First-principles data

H_i in amorphous InGaZnO4 generated with a cooling rate of 270 K/ps was studied in HSE06 (remark: a learned potential made the glass; not checked against measurements; only 14 of 32 sites gave a value; in r2SCAN it would probably ionise first at some sites; a larger cell would probably lower r2SCAN's barrier at some sites), where its inter-site standard deviation of the lowest single-step barrier, metal-bound H to hydroxyl, charge -1 equals 0.45 eV.